Simulation summary

compound & theory & remark & result \\
\hline
film of Tb(10$\bar{1}$1) on hexagonal CdSe(10$\bar{1}$0) & r2SCAN+rVV10 & this method failed a lab check: work of separation & interfacial work of separation 2.30 J m⁻² \\
film of Sn(100) on VTc(110) & r2SCAN+rVV10 & - & interfacial work of separation 3.04 J m⁻²; shortest nearest-neighbour distance across the interface 2.72 Å; contact potential V$_c$ -0.661 eV \\
film of Ag$_2$O(100) on MgCO$_3$(10$\bar{1}$4) & r2SCAN+rVV10 & - & interfacial work of separation 0.874 J m⁻²; shortest nearest-neighbour distance across the interface 2.04 Å; interface dipole -0.662 eV \\
film of ZrSe$_3$(001) on cubic ZnS(110) & r2SCAN+rVV10 & - & interfacial work of separation 0.341 J m⁻²; shortest nearest-neighbour distance across the interface 3.02 Å; interface dipole -0.704 eV \\
Fm-3m CaSe(100) on I-42d CuInSe2(110) & r2SCAN+rVV10 & - & interfacial work of separation 0.342 J m⁻²; shortest nearest-neighbour distance across the interface 2.77 Å; interface dipole -0.891 eV \\
film of HfSi(001) on Ru(10$\bar{1}$1), lattice match 2 & r2SCAN+rVV10 & - & interfacial work of separation 4.55 J m⁻²; shortest nearest-neighbour distance across the interface 2.33 Å; contact potential V$_c$ -1.22 eV \\
film of AlF$_3$(10$\bar{1}$4) on rhombohedral BaTiO$_3$(11$\bar{2}$0) & r2SCAN+rVV10 & - & interfacial work of separation 1.71 J m⁻²; shortest nearest-neighbour distance across the interface 1.83 Å; interface dipole 4.31 eV \\
film of YN(100) on hexagonal CdS(10$\bar{1}$0), lattice match 2 & r2SCAN+rVV10 & - & interfacial work of separation 0.978 J m⁻²; shortest nearest-neighbour distance across the interface 2.27 Å; interface dipole -2.03 eV \\
I41/amd Sn(100) on P-62m Pd2Ge(11-21) & r2SCAN+rVV10 & - & interfacial work of separation 1.70 J m⁻²; shortest nearest-neighbour distance across the interface 2.68 Å; contact potential V$_c$ -0.743 eV \\
film of TiRu(110) on BaSb$_2$O$_6$(10$\bar{1}$1) & r2SCAN+rVV10 & this method failed a lab check: work of separation & interfacial work of separation 3.09 J m⁻² \\
film of Na$_2$Se(110) on SrS$_2$(112) & r2SCAN+rVV10 & - & interfacial work of separation 0.530 J m⁻²; shortest nearest-neighbour distance across the interface 2.75 Å; interface dipole -0.178 eV \\
film of RbYS$_2$(11$\bar{2}$0) on Si(100), lattice match 2 & r2SCAN+rVV10 & - & interfacial work of separation 1.00 J m⁻²; shortest nearest-neighbour distance across the interface 2.23 Å; interface dipole -2.33 eV \\
film of NbRh$_3$(110) on SnSb$_2$Te$_4$(0001) & r2SCAN+rVV10 & this method failed a lab check: work of separation & interfacial work of separation 2.85 J m⁻² \\
film of Sr(0001) on Nb$_2$O$_5$(100) & r2SCAN+rVV10 & this method failed a lab check: work of separation & interfacial work of separation 2.09 J m⁻² \\
film of Hf(10$\bar{1}$0) on Cu(100) & r2SCAN+rVV10 & - & interfacial work of separation 3.68 J m⁻²; shortest nearest-neighbour distance across the interface 2.54 Å; contact potential V$_c$ -0.666 eV \\
film of BaNiF$_6$(10$\bar{1}$0) on Lu$_2$Ti$_2$O$_7$(100) & r2SCAN+rVV10 & - & interfacial work of separation 1.17 J m⁻²; shortest nearest-neighbour distance across the interface 2.21 Å; interface dipole -0.577 eV \\
film of TiC(100) on LaP(100), lattice match 2 & r2SCAN+rVV10 & this method failed a lab check: work of separation & interfacial work of separation 0.980 J m⁻² \\
film of Na(100) on HfC(100) & r2SCAN+rVV10 & - & interfacial work of separation 0.876 J m⁻²; shortest nearest-neighbour distance across the interface 2.52 Å; contact potential V$_c$ -1.55 eV \\
film of Ba$_2$SnO$_4$(001) on TiO$_2$(100) [P4$_2$/mnm] & r2SCAN+rVV10 & - & interfacial work of separation 0.390 J m⁻²; shortest nearest-neighbour distance across the interface 3.01 Å; interface dipole -1.41 eV \\
film of Na(100) on YPo(100) & r2SCAN+rVV10 & - & interfacial work of separation 0.405 J m⁻²; shortest nearest-neighbour distance across the interface 3.20 Å; contact potential V$_c$ -0.670 eV \\
film of zinc-blende BN(110) on B$_6$O(01$\bar{1}$2) & r2SCAN+rVV10 & - & interfacial work of separation 1.37 J m⁻²; shortest nearest-neighbour distance across the interface 1.56 Å; interface dipole -0.907 eV \\
film of YPt$_3$(111) on Cu(111), lattice match 2 & r2SCAN+rVV10 & - & interfacial work of separation 3.36 J m⁻²; shortest nearest-neighbour distance across the interface 2.45 Å; contact potential V$_c$ -0.527 eV \\
film of CsBr(110) on CsAu(110) & r2SCAN+rVV10 & - & interfacial work of separation 0.527 J m⁻²; shortest nearest-neighbour distance across the interface 3.68 Å; interface dipole 0.251 eV \\
Fm-3m PbSe(110) on F-43m ScPtSb(110) & r2SCAN+rVV10 & - & interfacial work of separation 1.61 J m⁻²; shortest nearest-neighbour distance across the interface 2.67 Å; interface dipole -0.297 eV \\
film of BaMg$_2$As$_2$(0001) on hexagonal MoTe$_2$(0001), lattice match 2 & r2SCAN+rVV10 & - & interfacial work of separation 0.393 J m⁻²; shortest nearest-neighbour distance across the interface 3.00 Å; interface dipole -0.0640 eV \\
film of PdCoO$_2$(0001) on InGaSb$_2$(100) [zincblende (110)] & r2SCAN+rVV10 & this method failed a lab check: work of separation & interfacial work of separation 2.97 J m⁻² \\
P63/mmc MoS2(0001) on F-43m GaAs(111)B, fit 2 & r2SCAN+rVV10 & - & interfacial work of separation 0.389 J m⁻²; shortest nearest-neighbour distance across the interface 2.45 Å; interface dipole -0.254 eV \\
film of Ba$_2$NF(10$\bar{1}$4) on InP(110) & r2SCAN+rVV10 & - & interfacial work of separation 0.854 J m⁻²; shortest nearest-neighbour distance across the interface 2.17 Å; interface dipole -2.70 eV \\
film of A15 W(111) on MoB$_2$(01$\bar{1}$2) & r2SCAN+rVV10 & - & interfacial work of separation 5.71 J m⁻²; shortest nearest-neighbour distance across the interface 2.20 Å; contact potential V$_c$ 0.138 eV \\
film of Sb$_2$TeSe$_2$(0001) on SrAl$_4$O$_7$(110), lattice match 2 & r2SCAN+rVV10 & - & interfacial work of separation 0.478 J m⁻²; shortest nearest-neighbour distance across the interface 2.24 Å; interface dipole -0.227 eV \\
film of TaC(100) on AlF$_3$(01$\bar{1}$2) & r2SCAN+rVV10 & this method failed a lab check: work of separation & interfacial work of separation 0.423 J m⁻² \\
film of Sn(110) on YSF(10$\bar{1}$0), lattice match 3 & r2SCAN+rVV10 & this method failed a lab check: work of separation & interfacial work of separation 0.389 J m⁻² \\